Relaxed structures from a DFT study of these cases:
- MoOCl4 adsorbed on aminated monoclinic HfO2(001), with 3.8 bridging NH2 and 3.8 bridging OH per nm²
- the reaction MoOCl4 → MoOCl3* + Cl* on aminated monoclinic HfO2(001), with 3.8 bridging NH2 and 3.8 bridging OH per nm²
- the reaction O-H* + MoOCl4 → O-MoOCl3* + HCl on aminated monoclinic HfO2(001), with 3.8 bridging NH2 and 3.8 bridging OH per nm²

They can include metastable forms and reference structures, such as a clean host or a free molecule. Learned potentials proposed many of the starting structures, and made any amorphous part.

A slab (Cl4H24Hf32MoN8O65), relaxed in r2SCAN+rVV10 with the first 40 atoms held:
134
Lattice="10.179 0 0 0 10.3684 0 0 0 32.5" pbc="T T F"
H 4.284 1.05 6.001
H 9.374 1.047 6
H 4.287 6.232 6
H 9.374 6.232 6.001
H 3.098 2.048 6.49
H 8.188 2.046 6.488
H 3.101 7.232 6.486
H 8.187 7.23 6.488
N 3.767 1.36 6.815
N 8.857 1.359 6.814
N 3.769 6.544 6.813
N 8.856 6.543 6.814
O 4.429 3.962 7.258
O 9.518 3.962 7.258
O 4.428 9.146 7.258
O 9.518 9.146 7.258
H 0.518 0.019 7.366
H 5.608 0.019 7.366
H 0.519 5.203 7.366
H 5.607 5.203 7.37
O 1.145 0.739 7.639
O 6.234 0.739 7.64
O 1.146 5.924 7.638
O 6.234 5.924 7.642
Hf 2.993 4.974 8.156
Hf 8.082 4.974 8.157
Hf 2.992 10.158 8.157
Hf 8.082 10.158 8.157
Hf 5.071 2.412 8.382
Hf 10.161 2.412 8.382
Hf 5.071 7.597 8.382
Hf 10.16 7.596 8.382
O 1.775 3.385 8.637
O 6.864 3.384 8.637
O 1.775 8.568 8.637
O 6.864 8.569 8.637
O 3.574 1.24 9.471
O 8.664 1.239 9.47
O 3.574 6.424 9.47
O 8.663 6.423 9.471
O 4.037 3.894 9.771
O 9.13 3.895 9.767
O 4.038 9.085 9.78
O 9.131 9.079 9.775
O 0.788 1.685 10.328
O 5.865 1.697 10.335
O 0.783 6.875 10.318
O 5.869 6.882 10.33
Hf 7.555 2.774 10.648
Hf 2.468 2.771 10.659
Hf 2.458 7.967 10.653
Hf 7.551 7.967 10.661
Hf 4.704 0.223 11.123
Hf 9.799 0.215 11.112
Hf 4.699 5.405 11.101
Hf 9.78 5.411 11.098
O 1.318 4.3 11.35
O 6.411 4.302 11.353
O 1.326 9.481 11.388
O 6.422 9.503 11.36
O 8.223 1.329 12.044
O 3.128 6.526 12.034
O 8.215 6.519 12.042
O 3.118 1.334 12.091
O 3.618 3.837 12.327
O 8.705 3.837 12.311
O 3.626 9.04 12.34
O 8.726 9.026 12.337
O 0.35 0.865 13.016
O 5.429 0.858 13.031
O 5.419 6.04 13.002
O 0.348 6.061 12.984
Hf 2.058 4.964 13.229
Hf 7.142 4.947 13.254
Hf 2.062 10.132 13.311
Hf 7.167 10.129 13.29
Hf 4.274 2.378 13.741
Hf 9.337 2.374 13.692
Hf 4.307 7.608 13.693
Hf 9.388 7.586 13.728
O 0.868 3.481 14.008
O 5.944 3.484 14.025
O 0.934 8.618 14.028
O 6.04 8.59 13.962
O 7.794 1.282 14.607
O 7.818 6.448 14.595
O 2.741 6.455 14.581
O 2.647 1.261 14.742
O 3.143 3.942 14.892
O 8.261 3.929 14.872
O 3.239 9.131 14.945
O 8.312 9.127 14.93
O 10.041 1.821 15.688
O 4.892 1.852 15.713
O 10.101 6.919 15.708
O 4.982 6.969 15.697
Hf 1.58 2.815 15.884
Hf 6.802 7.91 15.942
Hf 6.739 2.743 15.974
Hf 1.714 7.898 15.958
Hf 3.803 5.408 16.142
Hf 8.844 5.358 16.216
Hf 3.768 0.229 16.359
Hf 8.824 0.235 16.355
O 5.58 9.612 16.47
O 0.512 9.5 16.568
O 5.591 4.446 16.737
O 0.57 4.458 16.678
H 6.183 10.325 16.844
H 1.192 5.17 16.994
H 6.24 5.152 17.022
O 7.234 1.169 17.051
O 2.398 6.331 17.126
O 7.402 6.352 17.104
O 2.156 1.365 17.355
H 0.793 9.904 17.404
N 8.088 3.754 17.519
N 7.917 8.952 17.549
N 2.894 8.969 17.579
N 3.055 3.675 17.706
H 4.029 3.381 17.792
H 8.745 3.05 17.852
H 3.624 8.332 17.888
H 8.582 8.306 17.959
H 7.584 4.05 18.348
H 2.927 4.467 18.337
H 7.401 9.342 18.332
H 2.418 9.226 18.441
Cl 9.693 0.77 18.748
Cl 4.649 1.08 18.683
Mo 2.226 2.127 19.104
O 0.939 3.171 19.253
Cl 3.521 3.382 20.597
Cl 2.102 0.48 20.669
